With HSE12, we obtain for SrMg2As2 [C2/m] a calculated band gap of 2.16 eV. Calculations on Fe3CoMn2 [P4/mmm] (at 10 GPa) with DFT-PBEsol (remark: doubtful: the average over energy may be far from the value at the Fermi level itself, and can even change the other way) yield a DOS near EF (about ±0.2 eV) of 1.263 states/eV per atom. Calculations on Al4BP5 [I-4m2] with DFT-PBEsol yield an elastic constant C13 of 70.64 GPa, an elastic constant C33 of 167.1 GPa, an elastic constant C44 of 63.22 GPa, a Poisson's ratio (Voigt–Reuss–Hill average) of 0.271, a Vickers hardness HV from an empirical formula of 7.823 GPa and a polycrystalline longitudinal elastic wave velocity vl of 8.205 km s⁻¹. Calculations on Ga2ZnAgSr [I-4m2] with DFT-PBEsol (remark: without LO-TO splitting) yield a highest phonon wavenumber at q = 0 (without LO–TO splitting) of 195 cm⁻¹. Calculations on Sr2OPo [P4/nmm] with DFT-PBEsol (remark: without LO-TO splitting) yield a highest phonon wavenumber at q = 0 (without LO–TO splitting) of 382 cm⁻¹. With HSE06+BSE, we obtain for beta-ZrBaP2O8 a binding energy of the first direct exciton of 1.100 eV, a photon energy of the first optically allowed exciton resonance of 5.062 eV and a n(589 nm) with excitonic effects of 1.792. With DFT (LDA), we obtain for Zr3S2Se4 [R3] (-2% uniaxial strain along [0001]) a calculated band gap of 0.32 eV. Calculations on Zn4AgAu2 [R-3m] with DFT-PBEsol yield an elastic constant C33 of 148.3 GPa, an elastic constant C44 of 15.27 GPa, a Poisson's ratio (Voigt–Reuss–Hill average) of 0.402, a polycrystalline longitudinal elastic wave velocity vl of 3.586 km s⁻¹, an isotropic aggregate VS of 1.452 km s⁻¹ and a θD from the mean sound velocity of 193.2 K.